Compound	Symmetry	Case	lab value	Functional	Result
YHBrI	No. 164	-	-	HISS+SOC	calculated minimum direct band gap 4.429 eV
LiCdBO$_{3}$ (lithium cadmium borate)	No. 2	(001) surface, 11.0 Å thick film	-	r2SCAN	calculated minimum direct band gap 3.499 eV
LaAuS$_{2}$(001) slab	No. 51	17.3 Å thick film	-	HISS	calculated minimum direct band gap 1.521 eV
Rb$_{4}$OBr$_{2}$(001) slab	No. 139	8.5 Å thick film	-	LDA	calculated minimum direct band gap 0.957 eV
Li$_{2}$SiO$_{3}$ (dilithium metasilicate)	No. 36	-	-	r2SCAN	calculated minimum direct band gap 6.416 eV
CdHfF$_{6}$	-	slab model of the (001) surface, roughly 8 Å in thickness, outermost F sites occupied by H	-	HSE06	calculated minimum direct band gap 4.200 eV
InGa5N6	C2	(100) surface, 4.9 Å film	-	r2SCAN	calculated minimum direct band gap 1.528 eV
NbVO5	P21/m	(010) surface, 5.5 Å film	-	PBEsol	calculated minimum direct band gap 2.267 eV
MgPbSnSe$_{3}$	No. 156	-	-	GW (G0W0 from r2SCAN)	calculated minimum direct band gap 0.593 eV
CsHS (cesium bisulfide)	No. 87	(101) surface, 18.0 Å thick film	-	HSE06	calculated minimum direct band gap 4.159 eV
LaBiO$_{3}$(010) slab	No. 14	9.5 Å thick film	-	HISS+SOC	calculated minimum direct band gap 3.882 eV
AgAlTe$_{2}$ (silver aluminum ditelluride)	No. 31	(100) surface, 8.8 Å thick film	bulk AgAlTe2 (I-42d): band gap 2.27 eV	HSE06	calculated minimum direct band gap 2.225 eV
Ge$_{3}$SeTe$_{2}$(11$\bar{2}$0) slab	No. 156	6.1 Å thick film	-	r2SCAN	calculated minimum direct band gap 0.961 eV
Pb$_{3}$CdSeTe$_{3}$(010) slab	No. 8	11.0 Å thick film	-	PBEsol	calculated minimum direct band gap 0.557 eV
MgGa$_{2}$Te$_{4}$	No. 121	-	-	HISS	calculated minimum direct band gap 1.617 eV
SrHSBr(11$\bar{2}$0) slab	No. 186	7.0 Å thick film	-	PBEsol	calculated minimum direct band gap 3.341 eV
Ti2GeO6	C2/c	(110) surface, 7.7 Å film	-	LDA	calculated minimum direct band gap 3.609 eV
BaGaAlTe$_{4}$(100) slab	No. 125	8.4 Å thick film	-	HSE06	calculated minimum direct band gap 2.538 eV
NaSnF$_{2}$Br	No. 11	-	-	HSE06	calculated minimum direct band gap 4.193 eV; hole effective mass (harmonic mean over directions) 1.181 m_0
Cd$_{3}$ZnS$_{3}$Te(010) slab	No. 8	6.2 Å thick film	-	HSE06	calculated minimum direct band gap 2.842 eV
CuAlSTe(010) slab	No. 9	11.9 Å thick film	-	HSE03	calculated minimum direct band gap 2.207 eV
WTe2	P-6m2	sheet, 3 layers	-	HISS	calculated minimum direct band gap 1.435 eV; hole effective mass (harmonic mean over directions) 0.344 m_0
W$_{3}$MoS$_{4}$Te$_{4}$	No. 8	ultrathin sheet, 2-layer-thick film	-	GLLB-SC	calculated minimum direct band gap 1.778 eV
BiAsSe$_{3}$	No. 160	ultrathin sheet, 3-layer-thick film	-	vdW-DF-C09	calculated minimum direct band gap 0.412 eV